First-principles data

Si(110) with adsorbed H covering the rest of the surface, band of the Si-H stretch of SiH bonded to Ge and two Si (one mode per cell) at the reacting site before the step SiH2Cl* → SiH* + HCl(g) (at two bonded surface atoms (Ge-SiH2Cl and Ge-H)), 1.3 nm² cell | r²SCAN+rVV10 (remark: not checked against measurements; this method's intensities are noisy on Si and Ge, and weak ones by twofold or more) | infrared intensity I⊥ (per cell, field perpendicular to the surface plane) 5.8 km/mol